Computed values

We ran rev-vdW-DF2 on SiH$_3$N(CH$_3$)$_2$ adsorbed on F-precovered (14.8 nm⁻²) Si-terminated Mo$_3$Si(110) (1.35 nm² cell) (remark: the surface itself rearranges; the layer rearranges into a lower form than its reference; an adsorbed state may be short-lived; it may split as it lands; may include a further rebuilding of the surface) and found that its shortest adsorbate-to-substrate H–Mo bond distance is 2.04 Å, its d(C–N) in the adsorbate is 1.46 Å, its d(N–Si) in the adsorbate is 1.71 Å and its longest silicon-hydrogen bond length in the adsorbate is 1.62 Å.
We ran rev-vdW-DF2 on gaseous CuC4F3H2N2, the monomer of Cu3(C4H2F3N2)3 (C4H2F3N2 has SMILES FC(F)(F)c1cc[n-]n1) (from the crystal with space group P21/c, 8 formula units per primitive cell) and found that its μ is 7.56 D.